Computed values

| formula | space group | theory | remark | heat of formation [eV per atom] | observed |
|---|---|---|---|---|---|
| Ta3Nb3Si2 | R32 | DFT-LDA | doubtful: it includes the strain energy of another functional's geometry | -0.35 | - |
| Ni2Cu3Al | Pm | PET-OMat-S (machine-learned potential) | - | -0.06 | - |
| AuAlS2 | P63/mmc, hexagonal | SevenNet-0 (machine-learned potential) | - | -0.71 | - |
| ordered Ga0.5Al0.5N | P3m1, trigonal | DFT-LDA | - | -1.27 | - |
| ZrTaN2 | P-6m2, hexagonal | GGA-PBE | - | -1.23 | - |
| titanium(III) phosphide (TiP) | P63/mmc, hexagonal | GGA-PBEsol | - | -1.28 | formation enthalpy = -282.8 kJ/mol (298 K, relative to red phosphorus) |
| CdPTe3 | C2/m, monoclinic | PBE+D3(BJ) | - | -0.03 | - |
| AuCdIn8 | C222, orthorhombic | DFT-LDA | doubtful: it includes the strain energy of another functional's geometry | -0.03 | - |
| AgCuIn2 | Pmmm, orthorhombic | r²SCAN | - | 0.09 | - |
| orthorhombic dibarium silicate | Pnma, orthorhombic | SevenNet-0 (machine-learned potential) | - | -3.02 | formation enthalpy = -2287.8 kJ/mol (298 K) |
| Zr4Al2CN | P-3m1 | GGA-PBE | doubtful: it includes the strain energy of another functional's geometry | -0.90 | - |
| AgInSn2 | C2/m, monoclinic | AM05 | - | 0.05 | - |
| lead zirconate titanate 50/50 (Pb2ZrTiO6) | Amm2, orthorhombic | SevenNet-l3i5+D3(BJ) (machine-learned potential) | - | -2.42 | - |
| Au3Pd5Sn8 | Pm, monoclinic | r2SCAN+SOC | doubtful: it includes the strain energy of another functional's geometry | -0.36 | - |
| Hf5CrIn2 | I4/mcm | GGA-PBE | - | -0.11 | - |
| Ca3S2Se | P-6m2, hexagonal | GGA-PBEsol | - | -2.08 | - |